Crystal; Case; Theory; Remark; Result
clean (111) facet of Cu; "reaction [C6H6N]* + Hf(NO3)4 → NO3* + [C6H6N]Hf(NO3)3 at a full inhibitor layer of aniline (bound by aniline → C6H6N* + ½ H2; 5.4 per nm²), less one molecule per cell,, cell footprint 1.48 nm², gas pressure set to 10 Pa"; transition-state theory on r²SCAN+rVV10; "not checked against measurements; a higher saddle may lie on the way; a surface atom is drawn up, over an unknown barrier; an unconfirmed saddle; with estimated vibrations"; "lg(r_net / s⁻¹) per site, competing pathways excluded, T = 150 °C -28.3; lg(r_net / s⁻¹) per site, competing pathways excluded, T = 250 °C -23.1; lg(r_net / s⁻¹) per site, competing pathways excluded, T = 350 °C -19.5"
Cl interstitial in an amorphous In-Zn mixed oxide (In:Zn = 2:1 by moles of metal); at a site where it relaxes in charge state -1 to a chloride ion with one Cl–Zn bond of 2.60 Å and two Cl–In bonds of 2.62 and 2.86 Å, Fermi level at the CBM, relative to ½Cl2; HSE06; "a learned potential made the glass; not checked against measurements; one site in one model; includes a lasting rearrangement of the glass"; E_f (q = -1) -0.98 eV
amorphous SiO2 with 4.1 OH per nm²; reaction O-H* + SiH4 → O-SiH3* + H2, 1.45 nm² cell, gas at 10 Pa; transition-state theory on HSE06-D3(BJ)//r²SCAN+rVV10; "not checked against measurements; one patch of a glass that a learned potential made; the slab has a lower form"; 250 °C desorption rate constant of the gaseous product, as log10(k/s⁻¹) 12.2
gas-phase dissociative ionization e⁻ + TaF5(NMe3) → TaF4(NMe3)⁺ + F + 2 e⁻; -; ωB97M-V//ωB97X-D3(BJ); not checked against measurements; thermochemical onset at 0 K 12.38 eV
monolayer In2Se3 with the α-In2Se3-type structure; at +4% biaxial strain, uniform polarization reversal at fixed lattice, starting with the fourfold metal below and sixfold above, s is the path length over all atoms; r²SCAN+rVV10; not checked against measurements; "electrostatic potential discontinuity Δφ(s = 0.3 Å), upper vacuum minus lower -1.28 V; electrostatic potential discontinuity Δφ(s = 0.61 Å), upper vacuum minus lower -1.24 V; electrostatic potential discontinuity Δφ(s = 0.92 Å), upper vacuum minus lower -1.17 V; electrostatic potential discontinuity Δφ(s = 1.24 Å), upper vacuum minus lower -1.05 V; electrostatic potential discontinuity Δφ(s = 1.55 Å), upper vacuum minus lower -0.88 V; electrostatic potential discontinuity Δφ(s = 1.86 Å), upper vacuum minus lower -0.66 V"
HNEt2 adsorbed on bare Ir(111); adsorbed without dissociation, 0.98/nm²; vdW-DF2; the same calculation in r2SCAN+rVV10 missed its lab check; ΔE_ads (negative means binding) -1.09 eV
[ZrCl(OH)3(H2O)2] species in an aqueous medium; singlet state, distorted octahedral geometry; ωB97M-V/SMD//B3LYP-D4 with no outer waters; -; "Wiberg bond order of the Zr–Cl bond 0.60; minimum Zr–OH Wiberg bond order 0.82; highest WBI among the Zr–OH bonds 0.91; WBI(Zr–OH₂) 0.28"
the gas-phase dissociative electron attachment e⁻ + Al(CH2tBu)Cl2 → Al(CH2tBu)Cl + Cl⁻; -; B2GP-PLYP-D3(BJ)//ωB97X-D3(BJ); not checked against measurements; thermochemical onset at 0 K 1.51 eV